Computed values

At the r²SCAN on HSE06 geometries level, Ga on Al's site next to interstitial O in α-Al2O3 in R-3c (charge +1, spin 1/2, about C1 symmetry, nucleus: O with 1 O at 1.32 Å and 1 Al at 1.77 Å, part of the defect and with the most spin) shows an e²qQ/h for ¹⁷O of 15.1 MHz and a local spin population from Voronoi analysis of 0.480 electrons.
At the LDA + Landauer transport level, the cobalt-containing Σ = 3 (111)[1-10] symmetrical tilt (coherent twin) boundary in face-centred cubic Rh (dopant on Rh site, 1.33 dopant atoms/nm²) (remark: the same calculation in r2SCAN missed its lab check on pure metals' clean boundaries; what a magnetic solute adds depends strongly on the functional; may not be converged) shows a specific resistance of the spin-up channel of 0.244 fΩ m² and an AR_↓ of 0.181 fΩ m².
According to r²SCAN ΔSCF, a V_O-H_i pair in magnesium oxide in #225 (charge +1, atom: O with 6 Mg at 2.08 to 2.14 Å, 2.9 Å from the defect) (remark: such values missed their lab check; the H fills the vacancy) has an E_B(O 1s) − E_B(O 1s, perfect crystal) of 0.45 eV, an initial-state component of the oxygen 1s XPS chemical shift, referenced to the defect-free host of 0.51 eV and a final-state term of the O 1s CLS (referenced to the defect-free bulk) of -0.06 eV.
According to ωB97X-D3(BJ), the bimolecular gas-phase abstraction [Cu(dmap)2] + H → [Cu(CH3N(CH3)CH2CH(CH2)O)(dmap)] + H2 (dmap: 1-dimethylamino-2-propoxide) (remark: a species has a lower, rearranged form) has a net atomic charge of Cu in the first product by Hirshfeld partitioning of 0.57 e.
At the rev-vdW-DF2 level, an ordered monolayer of the carboxylic acid C13H26O2 (R-COOH → RCOO* + ½ H2, R = dodecyl) on bare β-Mo2N(001) (remark: not checked against measurements; r2SCAN+rVV10's magnetism here may be an artefact; the uncoated surface has a lower, rebuilt form; a small difference, which magnifies errors) shows an incremental reaction energy per added molecule (3.69 → 5.54 nm⁻², negative if exothermic) of -3.5 eV.
According to DFT-HSE06, a Ge dangling bond back-bonded to three Ge atoms near the GeO2/Ge(110) interface (0.7 angstroms inside the germanium from interface 2) (remark: one site in one model; this method missed its lab check) has an isotropic hyperfine coupling constant A_iso of the 73Ge nucleus with the most spin density, charge state 0 of -180.1 MHz.
At the r²SCAN on r²SCAN+rVV10 geometries level, a (110)-cut slab of B1-AlN (Fm-3m) with 10 cationic layers and vacuum on both sides (2×2 supercell, 5 H2O adsorbed on each surface per 46 Å² cell) (remark: the same calculation in r2SCAN+rVV10 missed its lab check) shows a surface energy (mean of both faces, relative to the crystal and free H2O at 0 K) of -2.77 J m-2 and a ΔE per adsorbed H2O with respect to the clean film (negative when adsorption is favored) of -3.625 eV.
According to PBEsol ΔSCF on r²SCAN geometries, N on O's site next to Ti on Hf's site in monoclinic HfO2 in P21/c (charge -1, on the O site with 4 Hf at 2.14 to 2.25 Å, atom: Ti with 1 N at 1.94 Å and 6 O at 1.96 to 2.35 Å, part of the defect) (remark: such values missed their lab check, which had only other elements) has a Ti 2p core-level shift with respect to Ti_Hf in the 0 charge state of -0.88 eV.
At the r²SCAN+rVV10 level, an N atom (in C6H18N3Zr; bonded to 2 C and Zr; one of 2 alike) of the adsorbed product of the step O-Zr(NEtMe)3* + NH3 → O-Zr(NH2)(NEtMe)2* + HNEtMe (earlier: Zr(NEtMe)4 binds at O-H and loses NEtMe as HNEtMe) on silanol-terminated SiO2 (α-cristobalite, (101) face) with 4.9 single ≡Si–OH sites per nm² (areal coverage of 0.61 per square nanometer) (remark: the product may have lower forms) shows a length of the shortest nitrogen–carbon bond of 1.45 Å, a d_max(N–C) of 1.46 Å, a N-Zr bond distance of 2.03 Å and a vertical distance above the highest heavy atom of the adsorbate-free surface of 2.7 Å.
According to RPBE on rescaled r²SCAN geometries, a free-standing 0.64 nm thick (111) film of Nb3Al in Pm-3n (9 atomic layers, both faces Al-terminated, 300 K, current along [10-1]) (remark: not checked against measurements) has a ballistic conductance per width G/W at -0.2 eV relative to the Fermi level of 3.61 G₀/nm, a ballistic conductance per width G/W at -0.1 eV relative to the Fermi level of 3.37 G₀/nm, a ballistic conductance per width G/W at +0.1 eV relative to the Fermi level of 2.41 G₀/nm and a ballistic conductance per width G/W at +0.2 eV relative to the Fermi level of 2.38 G₀/nm.
According to r²SCAN+rVV10, the band of the bend of OH bonded to Ga and In (the lower in wavenumber of 2 such; one mode per cell) at the reacting site after the step O-ZrCl3* + H2O → O-ZrCl2(OH)* + HCl (earlier: ZrCl4 binds at O-H and loses Cl as HCl) on amorphous InGaZnO4 surface with 6.9 OH groups per nm² (slab model with a cell area of 1.2 nm²) (remark: not checked against measurements; one small patch, and a learned potential made the glass; other bonds also changed, which the equation doesn't show; the product may have lower forms) has a surface-normal component of the infrared intensity per cell of 0.6 km/mol.
According to RPBE on rescaled rev-vdW-DF2 geometries, O at a subsurface interstitial site of Ru(0001) (weakest-bound of 6 O_ads per cell (10.5 nm⁻²) taken to its lowest-energy O_sub site ≤ 2.15 Å deep, the rest remaining O_ads) (remark: the same calculation in rev-vdW-DF2 missed its lab check on pure metals) has a ΔE vs. O(ads) of 2.58 eV.
At the r²SCAN+rVV10 level, an N atom (in C12H33HfN4; bonded to 2 C and Hf; N-C 1.45 to 1.46 Å, N-Hf 2.07 Å; one of 2 alike) of reacted Hf(NEtMe)4 (turned into C12H33HfN4 (with H from the slab, on O)) on hydroxylated bixbyite In2O3(111) surface with 3.4 bridging OH groups per nm² (areal coverage of 0.56 per square nanometer) (remark: other products may be lower) shows a vertical distance above the highest heavy atom of the adsorbate-free surface of 4.0 Å.
According to r²SCAN+rVV10, Be-substituted polar orthorhombic ZrO2 with Be on 3.12% of cation sites and 1.56% of the O sites vacant to compensate it (biaxially strained (-2%) (001) film, single Zr31BeO63 SQS, coherent polarization reversal by exchange of the polar and nonpolar spacer layers) (remark: not checked against measurements) has a polarization reversal barrier of 24.5 meV per formula unit, an energy of the switched state relative to the initial state, with the dopant sites unchanged of -12.0 meV per formula unit and a ferroelectric polarization P_s along c, half of the total reversal 2P_s of 52.3 μC/cm2.
At the DFT-r2SCAN level, a Ga vacancy with added 3 H near the interface of SiO2 on the polar faces of GaN (Ga-face GaN(0001)/SiO2, interface no. 1, 3.3 Å on the GaN side) (remark: one site in one model; shallow levels aren't counted) shows a q (E_VBM ≤ E_F ≤ E_CBM, GaN) of 0.00 e.
At the HISS level, Ga on Si's site next to interstitial H in 4H-SiC in P63mc (on the quasi-cubic site of Si, net spin 1 μB at charge -1 and 0 μB at charge -2) (remark: one charge is never the lowest (negative U); the pair isn't bound at some charges; such values missed their lab check) shows an E_em for electron capture at q = -1 (vertical, if radiative) of 0.85 eV, a vertical defect-to-conduction-band transition energy, initial charge -2 of 2.55 eV, a vertical luminescence energy for valence-band hole capture, initial defect charge -2 of 1.13 eV and a vertical photoionization energy for hole emission from charge state -1 of 2.83 eV.
According to optB88-vdW//rev-vdW-DF2, the reaction Ti(N(CH3)2)2Cl* → Ti(N(CH3)2)2* + Cl* on Si/Ti-terminated Ti5Si3(0001) (remark: this method puts whole depositions too far uphill; the program warned about an electronic state) has a Δ_rE for separately adsorbed species of -0.32 eV.
At the PBE0-D3(BJ)//ωB97X-D3(BJ) level, the prereaction complex for the insertion BCl3(g) + SiHCl(g) → BCl2SiHCl2(g) (total electron spin 0) (remark: not checked against measurements) shows an enthalpy relative to the separated reactants at 298 K of -79.6 kJ mol⁻¹.
According to HSE06 on r²SCAN geometries, an Mo atom dissolved interstitially in amorphous TeO2 (charge state q = +5, electron chemical potential at midgap, average over the cells' most stable sites) (remark: not checked against measurements; a learned potential made the glass) has a solution energy referenced to the isolated Mo atom of -6.48 eV.
According to PBEsol ΔSCF on r²SCAN geometries, Cl on Se's site next to a vacancy of Zn in zinc-blende ZnSe in F-43m (charge -1, atom: Zn with 3 Se at 2.43 to 2.44 Å and 1 Cl at 2.48 Å, 2.5 Å from the defect) (remark: such values missed their lab check, which had only other elements) has an E_B(Zn 2p) − E_B(Zn 2p, perfect crystal) of 0.03 eV.
At the r²SCAN+rVV10 level, B on Ga's site in GaAlSb2 in P-4m2 (an ordered alloy) shows a Bader charge on B for defect charge state q = 0 of -0.30 e.
According to r²SCAN-D4//ωB97X-D3(BJ), the gas-phase abstraction Ru(η4-C4H6)(η6-C6H5Et) + F → Ru(cyclo[C(CHCH3)CHCHCHCHCH])(CH2CHCHCH2) + HF (PhEt: ethylbenzene) (remark: the same calculation in ωB97M-V missed its lab check on activation energies) has a Δ‡H at 298 K (doublet PES, referenced to separated reactants) of -205.2 kJ mol⁻¹.
At the LC-ωPBE-D3(BJ)/SMD//B3LYP-D4 level, the aqueous cleavage of the Hf-O bond of Hf(OH)3-OY(OH)2(H2O) (a cluster model of doped or mixed HfO2) by H3PO4 (3 further explicit waters, etchant at 1 mol/L, a path on which the metal first binds the new group) (remark: this method missed its lab check; the metal has fewer neighbors than in many solids, so may react far more easily than its film; the metal may hold too few waters; ωB97M-V's barriers on metals are below measured ones; forms with a further bridge, which can be much lower, were left out) shows an activation free energy at 25 °C (largest rise from the reactants or any earlier minimum, on or off the pathway) of 51.4 kJ mol⁻¹ and a decadic logarithm of the Eyring–Polanyi rate per bond in s⁻¹ at 25 °C with etchant at 1 mol dm⁻³ of 3.8.
According to DFT-PBEsol, the band of the antisymmetric P-H stretch of PH2 bonded to Si (one mode per cell) at the reacting site after the step PH3(g) → PH2* + H* (at the two atoms of one dimer (bare Si and bare Si)) on adsorbate-free Si0.75Ge0.25(001)-2×1 (slab model with a cell area of 2.4 nm²) (remark: not checked against measurements; the product may have lower forms) has a surface-normal component of the infrared intensity per cell of 1.6 km/mol.
According to ωB97M-V//r²SCAN+rVV10, the reaction Hf* + 4 F* + 3 Hacnac(g) → Hf vacancy + HfF(acnac)3(g) + 3 HF(g) (acnac = 4-iminopent-2-en-2-olate) at a top Hf atom (originally bonded to 6 F; already out on the surface, 6.3 Å from its lattice site) on fluorinated (-111)-oriented slab of monoclinic HfO2 with 18.3 × 10¹⁴ fluorine atoms per cm² (surface: rebuilt, cell area: 1.31 nm²) (remark: r2SCAN+rVV10 missed its lab check on which materials etch; the surface has many rebuilt forms, and lower ones may exist; the surface is metastable, as it has a lower form) has a net reaction energy per atom removed of 2.64 eV.
According to DFT-r2SCAN, indium substituting for hafnium near the interface of amorphous HfO2 on amorphous In3GaZn2O8 (0.0 Å into the amorphous In3GaZn2O8 from interface 1, at a site bonded to 6 O, Fermi level at the VBM of amorphous In3GaZn2O8, against tetragonal In and hcp Hf) (remark: one site in one model; not checked against measurements) has a defect formation energy in charge state +1 of 6.81 eV, a defect formation energy in charge state 0 of 7.28 eV and a defect formation energy in charge state -1 of 7.28 eV.
At the HSE06 on r²SCAN geometries level, an O atom (bonded to 1 Ga and 3 Zn; 3.79 Å from the defect) at an O vacancy holding one H (charge +1; as H on metal; the missing O was bonded to 1 Ga and 2 Zn; nearest metals Ga at 1.7 Å, Zn at 1.9 Å, Zn at 3.3 Å, Zn at 3.3 Å and Ga at 3.3 Å) in amorphous Ga-Zn oxide (Ga:Zn = 1:2) (remark: such values missed their lab check; a learned potential made the glass) shows a nuclear quadrupole coupling constant C_Q of ¹⁷O of -2.40 MHz.
At the HISS level, a Si dangling bond (backed by three Si, a model of the Pb1 centre) near the interface of SiO2 on Si(001), model 2 (1.1 Å into the Si from interface 2, total charge 0, reaction: Si• + HF → Si-F + H) (remark: one path at one site in one model; the released atom ends up bonded, not free; an end point may not be fully relaxed; not checked against measurements) shows an energy change from the isolated neutral dangling bond and gaseous HF to the initial state of 0.02 eV and an apparent reaction barrier measured from the isolated neutral dangling bond and gaseous HF of 1.50 eV.
At the rev-vdW-DF2 level, the reaction CH3C(CH2)NCH2* → CH3C(CH2)NCH* + H* on Ni/Si-terminated NiSi(010) (axes b < a < c) (remark: this method missed its lab check) shows an activation energy (E_a) relative to the adsorbed reactant state of 1.48 eV and an energy of the activated complex relative to the reactant in the gas phase of -1.99 eV.
According to binary-encounter-Bethe (BEB) theory on Hartree-Fock orbitals with an ωB97M-V threshold, gaseous La(OEt)3 (name: triethoxolanthanum) (remark: not checked against measurements) has a maximum total electron ionization cross section σ_max of 26.5 Å² and an E(σ_max) for electron-impact ionization of 80 eV.
At the PBE0-D3(BJ)/SMD//B3LYP-D4 level, aqueous-phase scission of the silicon–germanium bond in Si(GeH3)(SiH3)(OH)-GeH3 (a molecular model for SiGe) by the HF2⁻ ion (3 additional explicit water molecules, 1 M etchant, associative mechanism) (remark: this method missed its lab check; the change with temperature is unreliable; ωB97M-V's barriers for Ge and SiGe are far above those from measured etch rates) shows a decadic logarithm of the Eyring–Polanyi rate per bond in s⁻¹ at 80 °C with etchant at 1 mol dm⁻³ of 1.8.
At the HSE06 on r²SCAN geometries level, an In atom (bonded to 5 O; 2.60 Å from the defect) at an O vacancy holding two H (charge +2; as one H on metal and a hydroxyl; the missing O was bonded to 4 In; nearest metals In at 2.1 Å, In at 2.3 Å, In at 2.3 Å, In at 2.7 Å and Zn at 3.7 Å) in amorphous ternary oxide containing indium and zinc in a mole ratio of 2 to 1 (remark: such values missed their lab check, which had only other elements; a learned potential made the glass) shows a QCC C_Q for In-115 of 54 MHz.